Computed values

C22H42Cl4N4Pd [C2/m]
functional: r2SCAN+rVV10
electrons per atom (filled shells, N 2p): 2.9
band centre from the valence band top (filled shells, N 2p): -6.39 eV
electrons per atom (filled shells, H 1s): 0.6
band centre from the valence band top (filled shells, H 1s): -5.35 eV
electrons per atom (filled shells, Pd 4d): 8.8
band centre from the valence band top (filled shells, Pd 4d): -1.32 eV

orthorhombic Sn2MnSbS5 [No. 36]
functional: r2SCAN+rVV10
electrons per atom (filled shells, Mn 3d): 5.3
band centre from the Fermi level (filled shells, Mn 3d): -3.08 eV
electrons per atom (filled shells, Sn 5s): 1.8
band centre from the Fermi level (filled shells, Sn 5s): -5.61 eV
electrons per atom (filled shells, Sn 5p): 1.8
electrons per atom (filled shells, Sb 5s): 1.9

monoclinic NpBi2Na3Te6 [No. 12]
functional: r2SCAN+rVV10
electrons per atom (filled shells, Bi 6s): 2.0
band centre from the valence band top (filled shells, Bi 6s): -10.72 eV
electrons per atom (filled shells, Bi 6p): 2.5
electrons per atom (filled shells, Np 6d): 1.9
electrons per atom (filled shells, Np 5f): 4.2
band centre from the valence band top (filled shells, Np 5f): -0.37 eV

ThNiSi3 [Cmmm]
functional: DFT-r2SCAN
electrons per atom (filled shells, Th 6d): 3.1
band centre from the Fermi level (filled shells, Th 6d): -3.42 eV
electrons per atom (filled shells, Th 5f): 0.6
band centre from the Fermi level (filled shells, Th 5f): -2.27 eV
electrons per atom (filled shells, Ni 3d): 8.9
band centre from the Fermi level (filled shells, Ni 3d): -2.99 eV

monoclinic SnTl2Cl2F4 [No. 12]
functional: r2SCAN+rVV10
electrons per atom (filled shells, Tl 6s): 1.9
band centre from the valence band top (filled shells, Tl 6s): -2.21 eV
electrons per atom (filled shells, Tl 6p): 0.5
band centre from the valence band top (filled shells, Tl 6p): -2.84 eV
electrons per atom (filled shells, Sn 5s): 0.7
band centre from the valence band top (filled shells, Sn 5s): -6.83 eV

Y2Sc4Si3O2 [I4/mmm]
functional: DFT-r2SCAN
electrons per atom (filled shells, O 2p): 4.9
band centre from the Fermi level (filled shells, O 2p): -6.20 eV

BaI2 [P-62m]
functional: r2SCAN+rVV10
electrons per atom (filled shells, Ba 5p): 6.0
band centre from the valence band top (filled shells, Ba 5p): -12.33 eV
electrons per atom (filled shells, I 5p): 5.7
band centre from the valence band top (filled shells, I 5p): -1.27 eV

tetragonal Sn2Ru2LaCa [No. 99]
functional: DFT-r2SCAN
electrons per atom (filled shells, La 5d): 2.1
band centre from the Fermi level (filled shells, La 5d): -2.28 eV
electrons per atom (filled shells, La 4f): 0.2
band centre from the Fermi level (filled shells, La 4f): -1.65 eV
electrons per atom (filled shells, Ru 4d): 7.6
band centre from the Fermi level (filled shells, Ru 4d): -1.98 eV

orthorhombic HgLuRbTe3 [No. 63]
functional: r2SCAN+rVV10
electrons per atom (filled shells, Rb 4p): 6.0
band centre from the valence band top (filled shells, Rb 4p): -11.52 eV
electrons per atom (filled shells, Lu 5d): 1.9
electrons per atom (filled shells, Lu 4f): 14
band centre from the valence band top (filled shells, Lu 4f): -5.38 eV
electrons per atom (filled shells, Hg 5d): 9.9

monoclinic TaPdNiTe3 [No. 11]
functional: r2SCAN+rVV10
electrons per atom (filled shells, Ni 3d): 8.9
band centre from the Fermi level (filled shells, Ni 3d): -2.15 eV
electrons per atom (filled shells, Pd 4d): 9.3
band centre from the Fermi level (filled shells, Pd 4d): -3.18 eV
electrons per atom (filled shells, Ta 5d): 4.1
band centre from the Fermi level (filled shells, Ta 5d): -2.87 eV

Na2ScInS4 [P2/m]
functional: DFT-r2SCAN
electrons per atom (filled shells, Sc 3d): 1.5
electrons per atom (filled shells, In 5s): 0.9
band centre from the valence band top (filled shells, In 5s): -5.77 eV
electrons per atom (filled shells, In 5p): 1.6
electrons per atom (filled shells, S 3p): 4.9
band centre from the valence band top (filled shells, S 3p): -1.69 eV

Ca2Au4Al3Ge [P-4m2]
functional: DFT-r2SCAN
electrons per atom (filled shells, Au 5d): 9.6
band centre from the Fermi level (filled shells, Au 5d): -5.54 eV
electrons per atom (filled shells, Al 3p): 2.6
band centre from the Fermi level (filled shells, Al 3p): -3.30 eV
electrons per atom (filled shells, Ge 4s): 1.6
band centre from the Fermi level (filled shells, Ge 4s): -8.80 eV

C13H13F3O2 [P-1]
functional: r2SCAN+rVV10
electrons per atom (filled shells, C 2p): 2.7
band centre from the valence band top (filled shells, C 2p): -4.59 eV
electrons per atom (filled shells, H 1s): 0.7
band centre from the valence band top (filled shells, H 1s): -5.02 eV
electrons per atom (filled shells, O 2p): 4.7
band centre from the valence band top (filled shells, O 2p): -3.67 eV

Sr2Fe2P2N [C2/m]
functional: DFT-r2SCAN
electrons per atom (filled shells, Fe 3d): 6.6
band centre from the valence band top (filled shells, Fe 3d): -3.08 eV
electrons per atom (filled shells, P 3p): 4.4
band centre from the valence band top (filled shells, P 3p): -2.99 eV
electrons per atom (filled shells, N 2p): 4.5
band centre from the valence band top (filled shells, N 2p): -3.56 eV

orthorhombic Al5CuCoLa [No. 44]
functional: DFT-r2SCAN
electrons per atom (filled shells, Cu 3d): 9.7
band centre from the Fermi level (filled shells, Cu 3d): -4.22 eV
electrons per atom (filled shells, Al 3p): 2.2
band centre from the Fermi level (filled shells, Al 3p): -3.49 eV

BaV(PO4)2 [C2/m]
functional: r2SCAN+U
electrons per atom (filled shells, O 2p): 5.0
band centre from the valence band top (filled shells, O 2p): -3.51 eV

orthorhombic Ga4Co3Y2 [No. 69]
functional: DFT-r2SCAN
electrons per atom (filled shells, Ga 4p): 2.3
band centre from the Fermi level (filled shells, Ga 4p): -3.25 eV

C14H14N2S3 [P-1]
functional: r2SCAN+rVV10
electrons per atom (filled shells, S 3p): 4.0
band centre from the valence band top (filled shells, S 3p): -2.79 eV

FeRh4Zn2Ge [P4/mmm]
functional: DFT-r2SCAN
electrons per atom (filled shells, Ge 4s): 1.4
band centre from the Fermi level (filled shells, Ge 4s): -10.01 eV
electrons per atom (filled shells, Ge 4p): 2.9
band centre from the Fermi level (filled shells, Ge 4p): -4.85 eV

GaNaGe2O6 pyroxene
functional: DFT-r2SCAN
electrons per atom (filled shells, Ga 4s): 0.5
band centre from the valence band top (filled shells, Ga 4s): -5.78 eV
electrons per atom (filled shells, Ga 4p): 0.7
band centre from the valence band top (filled shells, Ga 4p): -3.57 eV
electrons per atom (filled shells, Ge 4s): 0.5
band centre from the valence band top (filled shells, Ge 4s): -7.17 eV

Fr2Pb2S3 [I213]
functional: r2SCAN+rVV10
electrons per atom (filled shells, Pb 6s): 1.8
band centre from the valence band top (filled shells, Pb 6s): -7.45 eV
electrons per atom (filled shells, Pb 6p): 1.8
electrons per atom (filled shells, S 3p): 4.9
band centre from the valence band top (filled shells, S 3p): -1.51 eV

monoclinic Pb2Cs2Te3 [No. 15]
functional: r2SCAN+rVV10
electrons per atom (filled shells, Cs 5p): 6.0
band centre from the valence band top (filled shells, Cs 5p): -8.87 eV
electrons per atom (filled shells, Pb 6s): 1.9
band centre from the valence band top (filled shells, Pb 6s): -7.83 eV
electrons per atom (filled shells, Pb 6p): 1.9
electrons per atom (filled shells, Te 5s): 1.8

VMo [Imma]
functional: DFT-r2SCAN
electrons per atom (filled shells, V 3d): 3.9
band centre from the Fermi level (filled shells, V 3d): -1.61 eV
electrons per atom (filled shells, Mo 4d): 5.4
band centre from the Fermi level (filled shells, Mo 4d): -2.29 eV

Rb2Cu2NiCl6 [P-1]
functional: r2SCAN+U+rVV10
electrons per atom (filled shells, Cl 3p): 5.6
band centre from the valence band top (filled shells, Cl 3p): -3.76 eV

orthorhombic ZrBiAgS4 [No. 74]
functional: DFT-r2SCAN
electrons per atom (filled shells, S 3p): 4.7
band centre from the valence band top (filled shells, S 3p): -2.77 eV

orthorhombic Au4Sb [No. 74]
functional: DFT-r2SCAN
electrons per atom (filled shells, Au 5d): 9.7
band centre from the Fermi level (filled shells, Au 5d): -4.41 eV
electrons per atom (filled shells, Sb 5s): 1.9
band centre from the Fermi level (filled shells, Sb 5s): -9.27 eV
electrons per atom (filled shells, Sb 5p): 3.4
band centre from the Fermi level (filled shells, Sb 5p): -4.15 eV

rhombohedral PbRb6Cl8 [No. 148]
functional: r2SCAN+rVV10
electrons per atom (filled shells, Rb 4p): 6.0
band centre from the valence band top (filled shells, Rb 4p): -8.98 eV
electrons per atom (filled shells, Pb 6s): 1.9
band centre from the valence band top (filled shells, Pb 6s): -5.67 eV
electrons per atom (filled shells, Pb 6p): 1.3
electrons per atom (filled shells, Cl 3p): 5.7

monoclinic C21H14N2O [No. 4]
functional: r2SCAN+rVV10
electrons per atom (filled shells, C 2p): 2.7
band centre from the valence band top (filled shells, C 2p): -5.22 eV
electrons per atom (filled shells, H 1s): 0.7
band centre from the valence band top (filled shells, H 1s): -6.42 eV
electrons per atom (filled shells, O 2p): 4.7
band centre from the valence band top (filled shells, O 2p): -4.19 eV

monoclinic CePbK2S4 [No. 10]
functional: r2SCAN+rVV10
electrons per atom (filled shells, Ce 4f): 1.0
band centre from the valence band top (filled shells, Ce 4f): -1.20 eV
electrons per atom (filled shells, S 3p): 4.8
band centre from the valence band top (filled shells, S 3p): -1.88 eV

tetragonal Ga2MgS4 [No. 121]
functional: DFT-r2SCAN
electrons per atom (filled shells, Ga 4s): 1.0
band centre from the valence band top (filled shells, Ga 4s): -7.34 eV
electrons per atom (filled shells, Ga 4p): 1.7
electrons per atom (filled shells, S 3p): 4.8
band centre from the valence band top (filled shells, S 3p): -2.15 eV

tetragonal Sn2AgCuBa [No. 119]
functional: DFT-r2SCAN
electrons per atom (filled shells, Ba 5p): 6.0
band centre from the Fermi level (filled shells, Ba 5p): -13.56 eV
electrons per atom (filled shells, Cu 3d): 9.8
band centre from the Fermi level (filled shells, Cu 3d): -2.78 eV
electrons per atom (filled shells, Ag 4d): 9.8
band centre from the Fermi level (filled shells, Ag 4d): -5.17 eV

orthorhombic Zn4Cu3Ir [No. 51]
functional: DFT-r2SCAN
electrons per atom (filled shells, Ir 5d): 8.6
band centre from the Fermi level (filled shells, Ir 5d): -2.74 eV
electrons per atom (filled shells, Cu 3d): 9.8
band centre from the Fermi level (filled shells, Cu 3d): -3.41 eV
electrons per atom (filled shells, Zn 3d): 10
band centre from the Fermi level (filled shells, Zn 3d): -7.68 eV